Calculated properties

## CHC* → C2* + H* step on Al-terminated D0₂₃-ZrAl3(110)
harmonic transition-state theory on optB88-vdW//rev-vdW-DF2 results
remark: the same calculation in rev-vdW-DF2 missed its lab check on barriers
log10 kf(200 °C) in s⁻¹: 5.4
log10 kf(300 °C) in s⁻¹: 6.8
log10 kf(400 °C) in s⁻¹: 7.8
base-10 logarithm of the per-site reverse rate constant in s⁻¹ at 300 °C and unit coverages: 8.3

## the reaction AlH3Cl* → AlH2Cl* + H* on Al/Cu-terminated θ-CuAl2(101)
optB88-vdW//rev-vdW-DF2 results
remark: this method puts whole depositions too far uphill
ΔE of reaction with adsorbates at infinite separation: -0.34 eV

## elementary step Ni(PF3)3* + * → Ni(PF3)2* + PF3* on Al-terminated Ni2Al3(10-11)
optB88-vdW//rev-vdW-DF2 results
remark: the same calculation in rev-vdW-DF2 missed its lab check; no saddle was found on the path
energy of the highest point on the proposed path relative to the adsorbed reactant: 0.05 eV

## amorphous Y2O3, reaction Y-O + NH3 → Y-NH2 + H-O of one molecule with one Y-O bond, at one 2.21 Å bond picked as typical, with the attacked Y bonded to 6 O, and the leaving O to 4 Y at angles of 94°, 106° and 132° to the bond, at the transition state
r²SCAN+rVV10 results
remark: a learned potential made the glass; other bonds change too; the highest of 2 saddles; the attacked bond doesn't fully break
Bader charge on the attacked Y atom: 2.16 e
QTAIM charge of the leaving O atom: -1.38 e
partial charge (Bader) on the molecule's N: -1.51 e
Bader effective charge of the H atom that undergoes transfer: 0.57 e

## amorphous La2Hf2O7, reaction Hf-O + H2 → Hf-H + H-O of one molecule with one Hf-O bond, at one 2.15 Å bond picked for a low transition state and for a low product, with the attacked Hf bonded to 6 O, and the leaving O to 2 Hf and 2 La at angles of 90°, 123° and 126° to the bond
PBE0-D3(BJ) on r²SCAN+rVV10 geometries results
remark: a learned potential made the glass
calculated supercell bandgap at the Γ point prior to insertion of the molecule: 5.87 eV
calculated Γ-point band gap of the supercell in the pre-reaction complex: 5.89 eV
calculated Eg(Γ) at the transition state: 5.90 eV
calculated Γ–Γ gap of the periodic cell in the product configuration: 5.90 eV

## hexagonal La2O3 (P-3m1), Hf on La's site next to Zr on La's site, charge 0, on the O site with 4 La at 2.37 to 2.45 Å, atom: Hf with 6 O at 2.08 to 2.17 Å, part of the defect
r²SCAN ΔSCF results
remark: such values missed their lab check, which had only other elements; the frozen core may make Hf's shifts 10 to 20% too large
Hf 4f core-level shift with respect to Hf_La in the +1 charge state: -0.46 eV
initial-state component of the Hf 4f XPS chemical shift, referenced to hafnium substituting for lanthanum in the +1 charge state: -0.20 eV
core-hole screening contribution to the Hf 4f binding-energy shift with respect to substitutional Hf_La with charge +1: -0.26 eV

## strontium-doped Hf0.5Zr0.5O2, monoclinic P21/c polymorph, 3.12% cation-site substitution, 1.56% of O sites vacant as compensation, lattice-matched to the polar phase's (111) plane under -1% biaxial strain, own minimum-energy orientation, cation disorder from a single Zr16Hf15SrO63 SQS
DFT-PBEsol results
remark: not checked against measurements; the monoclinic phase is strongly distorted
relative energy with respect to the ferroelectric Pca2_1 film: 29.1 meV per formula unit

## zinc-blende AlAs (F-43m), Ti on Al's site, net spin 0 μB at charge +1 and 1 μB at charge 0
DD-r²SCAN results
remark: such values missed their lab check
vertical photoluminescence energy for electron capture at charge +1: 1.35 eV
vertical electron photoionization energy of the defect in charge state 0: 1.71 eV
classical (Franck-Condon) emission energy for radiative hole capture at charge 0: 0.64 eV
vertical hole photoionization energy of the defect in charge state +1: 1.00 eV

## SiMe2(NMe2)2 adsorbed on bare Al(111), molecularly adsorbed at 0.91 per nm²
vdW-DF2 results
remark: the same calculation in r2SCAN+rVV10 missed its lab check
adsorption energy (negative if bound): -0.47 eV

## cubic diamond (C), substitutional iron atom (Fe_C), charge state +1, 1 unpaired electron, free-carrier scattering neglected
r²SCAN + T-matrix and Boltzmann transport results
remark: this method missed its lab check on dopants that give free carriers; leaves out scattering by the defect's spin or reorientation
phonon thermal conductivity at 300 K and a defect density of 1 × 10¹⁷ cm⁻³: 2320 W/(m K)
lattice thermal conductivity κL (300 K, 1e18 defects/cm³): 2180 W/(m K)
lattice thermal conductivity at 300 K for a defect concentration of 1 × 10¹⁹ cm⁻³: 1570 W/(m K)
lattice heat conductivity for 1 × 10²⁰ defects per cubic centimetre at 300 K: 608 W/(m K)
lattice thermal conductivity at 300 K for a defect concentration of 1 × 10²¹ cm⁻³: 180 W/(m K)

## bare Si0.5Ge0.5(100) surface, buckled-dimer p(2×2) phase, etch step CHF3(g) → CHF2 (on 1 Ge) + F (on 1 Si) (CHF3 breaking its C-F bond), 1.22 nm² slab model
rev-vdW-DF2//r²SCAN+rVV10 results
remark: not checked against measurements; one random arrangement of the alloy
barrier height ΔE‡ above the adsorbed pre-reaction complex: 0.63 eV
E(TS) − E(separated reactants): 0.41 eV
backward barrier: 2.32 eV
overall activation barrier ΔE‡ (largest uphill difference between any state and a subsequent one): 0.63 eV

## reaction Ir(C2H4)2(acac)(g) → Ir(s) + 13/4 C2H4(g) + 2 CO(g) + 1/2 CH4(g), acac: acetylacetonate
ωB97M-V with measured sublimation enthalpies results
remark: this method missed its lab check
ΔrH(298 K): 1.60 eV

## 4H-SiC (P63mc), Mg on Si's site next to interstitial O, 4H polytype, charge 0, on the C site with 4 Si at 1.88 to 1.90 Å and the Si site with 4 C at 1.88 to 1.89 Å
DFT (r2SCAN) results
Bader effective charge of an individual C atom at a distance of 1.7 Å from the defect center: -0.64 e
C Bader charge averaged over 2 atoms located 2.3 Å from the center of the defect: -2.73 e
Bader effective charge of an individual Si atom at a distance of 2.5 Å from the defect center: 2.83 e
Bader charge on a single C atom at 2.7 Å from the defect centre, the lower of 2 distinct values there: -2.73 e
C QTAIM charge (single atom, 2.7 Å from the defect centre, higher-valued of 2 site types there): -2.59 e
Si Bader charge averaged over 4 atoms located 2.9 Å from the center of the defect: 2.75 e

## a-Si2N2O with 1.7 NH2/nm², 3.4 OH/nm² and 3.4 NH/nm², C atom (bonded to 3 H and C; one of 2 alike) of intact adsorbed acetone, coverage 0.85 × 10¹⁴ cm⁻²
HSE06 ΔSCF on r²SCAN+rVV10 geometries results
remark: not checked against measurements; one small patch, and a learned potential made the glass; the surface is metastable, as it has a lower form
C 1s BE shift relative to C bonded to 3 H and C in isolated gas-phase Me2CO: -1.21 eV

## gas-phase formation of MoO(CH3)3Cl and Al(CH3)2Cl from MoO(CH3)2Cl2 and Al(CH3)3 via ligand exchange
r²SCAN-D4//ωB97X-D3(BJ) (ωB97X-V for some structures) results
remark: not checked against measurements
activation enthalpy at 298 K relative to the separated reactants on the singlet surface: -30.9 kJ mol⁻¹

## beta-Ga2O3, carbon–carbon complex (C_O–C_O), charge +1, spin 1/2, on the O site with 3 Ga at a mean 1.91 Å and the O site with 3 Ga at a mean 1.91 Å, about Ci symmetry, nucleus: O with 3 Ga at 1.81 to 1.95 Å, 3.36 Å from the atom with the most spin, mean of 2 alike
hybrid DFT (HSE06) results
integrated p spin density inside the atomic PAW sphere: 0.012 electrons